Calculated properties

According to HSE, neutral antisite Cu on the Sc sublattice (next to 3 Cu, 4 Ni and 1 Pd) in Sc4PdNi2Cu [R-3m, rhombohedral] (32-atom cell, from the pure elements) (remark: doubtful: it includes the strain energy of another functional's geometry) has a defect formation enthalpy ΔHf of 1.16 eV.
According to HSE, neutral antisite Zn on the Te sublattice (site 5 of 6) in Cd4HgZnTe6 [Cm, monoclinic] (36-atom cell, from the pure elements) has a defect formation enthalpy ΔHf of 2.93 eV.
According to HSE, a neutral Cu-on-Ag antisite in AuAgCu2 [Pmmm] (32-atom cell, from the pure elements) (remark: doubtful: it includes the strain energy of another functional's geometry) has a defect formation enthalpy ΔHf of -0.08 eV.
According to r²SCAN, a neutral O vacancy (site 1 of 6) in MgSc6HfO12 [C2] (40-atom cell, from the pure elements) has a defect formation enthalpy ΔHf of 6.80 eV.
At the PET-OMAD-S (machine-learned potential) level, the neutral Al vacancy (next to 4 Al, 2 B and 8 Ru) in Ru4Al3B2 [P4/mmm, tetragonal] (36-atom cell, from the pure elements) shows a defect formation enthalpy ΔHf of 2.90 eV.
At the LDA level, a neutral H interstitial in Bi3InTe6 [Cmc21] (40-atom cell, from the pure elements) (remark: doubtful: it includes the strain energy of another functional's geometry) shows a defect formation enthalpy ΔHf of 0.08 eV.
At the r²SCAN level, a neutral Zr vacancy (site 1 of 2) in ScZr4Se8 [R-3m] (26-atom cell, from the pure elements) shows a defect formation enthalpy ΔHf of 2.15 eV.
According to r²SCAN, a neutral O vacancy (site 1 of 5) in CoBiAsO5 [P-1] (32-atom cell, from the pure elements) has a defect formation enthalpy ΔHf of 2.66 eV.
According to TPSS, a neutral La vacancy in LaZnAl2Si [I4mm] (25-atom cell, from the pure elements) (remark: doubtful: it includes the strain energy of another functional's geometry) has a defect formation enthalpy ΔHf of 3.53 eV.
According to MS-PBEl, a neutral Pt vacancy in Hf5Pt3 [P63/mcm] (32-atom cell, Pt-rich) (remark: doubtful: it includes the strain energy of another functional's geometry) has a defect formation enthalpy ΔHf of 4.48 eV.
According to r²SCAN+SOC, neutral antisite Al on the In sublattice in Hf9In2Al [P4/mmm, tetragonal] (24-atom cell, from the pure elements) (remark: doubtful: it includes the strain energy of another functional's geometry) has a defect formation enthalpy ΔHf of -0.19 eV.
At the SevenNet-l3i5 (machine-learned potential) level, the neutral Rh vacancy in Ti4Rh3 [R-3, rhombohedral] (28-atom cell, Rh-rich) shows a defect formation enthalpy ΔHf of 2.30 eV.